Calculated properties

transition-state theory on HSE06-D3(BJ)//r²SCAN+rVV10 predicts that MoCl5 adsorbed on a full inhibitor layer of (dimethylamino)trimethylsilane (bound by SiMe3(NMe2) → SiC3H9* + C2H6N*; 0.7 per nm²) on dried amorphous SiO2 surface exposing strained Si sites (free OH density 1.4 nm⁻²) (at a gas pressure of 10 Pa, in a 1.45 nm² simulation cell) (remark: not checked against measurements; one patch of a glass that a learned potential made; the slab has a lower form; with estimated vibrations) has a log10 of the equilibrium fractional coverage by the intact molecule, ignoring reactions (400 °C) of -6.1.